Calculated properties

We ran r2SCAN+rVV10 on RbTlI2 (P4/mmm) and found that its mean Bader charge (Rb) is 0.81 e, its mean Bader charge (Tl) is 0.61 e and its mean Bader charge (I) is -0.71 e.

When EuGaGe (P63/mmc) is calculated with r2SCAN, the resistivity times mean free path along worst axis is 37.6 ×10⁻¹⁶ Ω m².

When Cd4Be3Si3O12S (P-43n) is calculated with r2SCAN shifted to the HSE06 gap, the onset of direct absorption at 10 per μm is 5.32 eV, the direct absorption at 589 nm is 0.00 per μm and the efficiency of an ideal solar cell 0.5 μm thick by direct absorption is 0.0 %.

We ran r2SCAN on Ir₂TiSc (#123) and found that its resistivity times mean free path along worst axis is 16.4 ×10⁻¹⁶ Ω m².

When Nd2NiGa12 (P4/nbm) is calculated with r2SCAN, the mean Bader basin volume (Nd) is 20.8 Å³, the mean Bader basin volume (Ni) is 14.4 Å³ and the mean Bader basin volume (Ga) is 18.4 Å³.

When C₁₄H₁₄F₂N₂NiO₁₀S₂ (#2) is calculated with r2SCAN+rVV10, the magnetisation is 0.054 T.

We ran r2SCAN on PtBa₅ (#51) and found that its states at the Fermi level per eV per atom of its element (Ba 5d) is 0.86 and its states at the Fermi level per eV per atom of its element (Pt 5d) is 0.11.

When Pt₂CoZr₆ (#38) is calculated with r2SCAN, the reflectance (450 nm) is 54 %, the reflectance (550 nm) is 57 %, the reflectance (633 nm) is 57 % and the reflectance (650 nm) is 57 %.